| compound | symmetry | theory | result | experiment |
|---|---|---|---|---|
| tetragonal HfSiSe | P4/nmm | r2SCAN+rVV10 | density 8.74 g/cm³; energy relative to the most stable decomposition products -62 meV/atom; cohesive energy 5.86 eV atom⁻¹; Fermi-level density of states 0.09 per eV per atom | density = 8.65 g/cm³ (tetragonal, X-ray density) |
| tetragonal CsHBr2 | I4/mcm | PBE0 | theoretical minimum direct band gap 6.37 eV; density 3.40 g/cm³ | - |
| cubic Mg5Pd4As3 | P-43m | r²SCAN | cell volume per atom 19 Å³ per atom | - |
| tetragonal Pt4Be3 | I4/mmm | r²SCAN | heat of formation -0.7 eV atom⁻¹ | - |
| cubic ZrGa2 | Fd-3m | GGA-PBEsol | ρ_el-ph (T = 300 K, lowest-resistivity direction) 26.45 μΩ·cm; electrical resistivity anisotropy ratio (max/min) 1.00; line resistivity at 8 nm linewidth and 300 K (square cross-section) 84.6 μΩ·cm | - |
| L-SbOF | - | r2SCAN+D4 | heat of formation -1.9 eV atom⁻¹ | - |
| orthorhombic SrAu | Pnma | GGA-PBEsol | net magnetization 0.0 μB per atom | - |
| hexagonal Rh6BiSbAs3 | P-6m2 | GGA-PBEsol | logarithmic average phonon frequency ω_log 13.0 meV; defect-free London length λ_L 74 nm; coherence length ξ of the defect-free superconductor 635 nm; λ⟨ω²⟩ 111 meV² | - |
| tetragonal Tl2MgF4 | I4/mmm | r2SCAN, of the electrons alone, at long wavelengths | real part of the refractive index 1.822; optical birefringence 0.050 | - |
| tetragonal Tl3FeI2F4 | P4/mmm | HSE | theoretical minimum direct band gap 1.63 eV | - |
| Ba2BiSbO6 | C2/m | r²SCAN | net magnetization 0.0 μB per atom | - |
| hexagonal Ti2SiP | P6_3/mmc | r²SCAN | heat of formation -0.9 eV atom⁻¹ | - |